Calculated properties

amorphous HfO2 surface with an OH density of 6.7 nm⁻², reaction O-H* + Hf(OiPr)4 → O-Hf(OiPr)3* + iPrOH (Hf(OiPr)4 = tetraisopropoxohafnium) at a full inhibitor layer of bis(dimethylamino)dimethylsilane (bound by SiMe2(NMe2)2 + H* → SiC4H12N* + C2H7N; 1.7 per nm²), 1.19 nm² cell / rev-vdW-DF2//r2SCAN+rVV10 (remark: not checked against measurements; a surface atom is drawn up, over an unknown barrier; one patch of a glass that a learned potential made) / energy of the adsorbed products relative to the separated reactants -0.19 eV / overall energy change of reaction from isolated reactants to isolated products 0.42 eV
amorphous SiO2 surface with an OH density of 4.1 nm⁻², reaction [C7H5O2]* + MoO2Cl2 → Cl* + [C7H5O2]MoO2Cl at a full inhibitor layer of benzoic acid (bound by PhCOOH + OH* → C7H5O2* + H2O; 3.4 per nm²), 1.45 nm² cell / optB88-vdW//r2SCAN+rVV10 (remark: not checked against measurements; one patch of a glass that a learned potential made; the by-product is still bonded; the slab has a lower form) / E_rxn (isolated reactants to intermediate, byproduct retained) 0.56 eV